Calculated properties

| Compound | Symmetry | System | measured | Method | Remark | Electron affinity [eV] |
|---|---|---|---|---|---|---|
| (110) Cr1 F8 Sc2 surface | C2/m | t_film = 15.3 Å | - | GGA-PBEsol | - | 4.82 |
| (112̄0) As1 Ga3 In1 P3 surface | R3m | t_film = 4.0 Å | - | GGA-PBEsol | - | 3.76 |
| (100) Cd1 Mg1 Te2 surface | Pmn2₁ | t_film = 11.4 Å | - | optB88-vdW | - | 3.77 |
| (100) Co2 Nb1 Sb2 Sc1 surface | Pmn2₁ | t_film = 10.5 Å | - | SOGGA | - | 4.04 |
| (0001) As1 K1 Rb2 surface | P6₃/mmc | t_film = 10.7 Å | - | HSE12s | - | 1.54 |
| (010) Te surface | P2₁2₁2₁ | t_film = 17.0 Å | Te (P3121): electron affinity = 4.6 eV | GGA-PBEsol | - | 4.37 |
| Ag1 B1 Se2 | - | slab model of the (110) surface, ~8 Å thick, indexed on the ordered crystal's axes | - | GGA-PBEsol | - | 3.83 |
| (010) Gd2 O7 Si2 surface | P2₁/c | t_film = 16.5 Å | - | HISS | - | 1.60 |
| Ga6 S1 Se3 Te2 | Cm | freestanding sheet, layer count 2 | - | SCAN+rVV10 | doubtful | 4.05 |
| (001) tetragonal LiLuF₄ surface | - | t_film = 10.5 Å | - | r2SCAN meta-GGA | - | 1.60 |
| (010) Ag1 Ga1 Te3 Zn1 surface | Cm | t_film = 6.5 Å | - | r2SCAN meta-GGA | - | 4.00 |
| Mo2 S1 Se1 Te2 | Cm | freestanding sheet, layer count 4 | - | r²SCAN+D3(BJ) | doubtful | 4.47 |
| Ag2Cu3F8 | C2/m | (110) surface, 15.3 Å film | - | PBEsol+U | doubtful: the cells may differ in a second way, such as a distortion that only some of them made, so their differences needn't come from the stated change | 5.70 |
| ZnO | I4/m | (110) surface, 11.6 Å film | ZnO (P63mc): electron affinity = 4.4 eV | r2SCAN meta-GGA | - | 4.21 |
| (100) Ag1 Al1 Mg2 S4 surface | I4̄2m | t_film = 8.5 Å | - | r2SCAN meta-GGA | - | 4.53 |
| (010) Cd4 Hg1 S3 Se2 surface | R3m | t_film = 8.4 Å | - | GGA-PBEsol | - | 4.47 |